{"compound": "ScZn2GaAl", "space_group": "Imm2, No. 44", "method": "PBEsol+SOC", "mean density of states in a window of roughly ±0.2 eV centred on EF [states/eV per atom]": 0.245}
{"compound": "Cs2P2S5O", "space_group": "Imm2, No. 44", "method": "DFT (PBEsol)", "volume [Å³ per atom]": 29.5}
{"compound": "Ti2PtSi2", "space_group": "Immm, No. 71", "method": "HSE06 hybrid DFT", "formation enthalpy [eV atom⁻¹]": -0.92}
{"compound": "chalcopyrite CdSnAs2", "system": "+2% uniaxial strain parallel to [110]", "method": "HISS", "remark": "doubtful: the k-mesh, or the interpolation on it, may be too coarse", "energy relative to the unstrained structure [meV per atom]": 3.228, "axial stress under uniaxial loading (tensile positive) [GPa]": 1.747}
{"compound": "CdPtSn2O6", "space_group": "Cmmm, No. 65", "system": "-1.5% uniaxial strain parallel to [001]", "method": "DFT (PBEsol)", "remark": "without LO-TO splitting", "highest optical phonon frequency at Γ [1/cm]": 707}
{"compound": "Ba2SrAg", "space_group": "P4mm, No. 99", "method": "vdW-DF3-opt2", "mean density of states in a window of roughly ±0.2 eV centred on EF [states/eV per atom]": 1.013, "Fermi velocity averaged over the Fermi surface [10⁵ m/s]": 3.040}
{"compound": "Ni5Al3", "space_group": "Cmmm, No. 65", "system": "biaxial ε∥ = +2%, (100) plane", "method": "EAM (force field)", "remark": "doubtful: it relaxed to a cell whose proportions differ from the given one's by over 8%; without LO-TO splitting", "highest optical phonon frequency at Γ [1/cm]": 404}
{"compound": "InGa3As2N2", "space_group": "Pm, No. 6", "method": "HSE06 hybrid DFT", "formation enthalpy [eV atom⁻¹]": -0.14}
{"compound": "SiCl3", "space_group": "R-3, No. 148", "system": "under 8 GPa pressure", "method": "HSE06+D3", "calculated minimum direct energy gap [eV]": 6.204}
{"compound": "Ta2Fe2Ir3Rh", "space_group": "Fmmm, No. 69", "method": "AM05", "remark": "doubtful: it includes the strain energy of another functional's geometry", "formation enthalpy [eV atom⁻¹]": -0.44}
{"compound": "BaLuO6Br", "space_group": "P312, No. 149", "system": "under 3 GPa pressure", "method": "DFT (PBEsol)", "remark": "without LO-TO splitting", "highest optical phonon frequency at Γ [1/cm]": 633}
{"compound": "Pb2MgS3", "space_group": "P-3m1, No. 164", "method": "DFT (PBEsol)", "min. optical phonon freq. at Γ (imag. as negative) [1/cm]": 49.64}
{"compound": "TaNb5Ir2", "space_group": "I4/mmm, No. 139", "method": "DFT-LDA", "formation enthalpy [eV atom⁻¹]": -0.27}
{"compound": "Li2CdSiSe4", "space_group": "I-4, No. 82", "system": "-2.4% uniaxial strain parallel to [100]", "method": "PET-OMat-S (machine-learned potential)", "energy relative to the unstrained structure [meV per atom]": 1.328, "axial stress under uniaxial loading (tensile positive) [GPa]": -0.695}
{"compound": "r-BS", "space_group": "R-3m, No. 166", "method": "rev-vdW-DF2", "volume [Å³ per atom]": 13.7}
{"compound": "SrMg2TeO6", "space_group": "R-3, No. 148", "system": "under 5 GPa pressure", "method": "DFT (PBEsol)", "remark": "without LO-TO splitting", "highest optical phonon frequency at Γ [1/cm]": 752}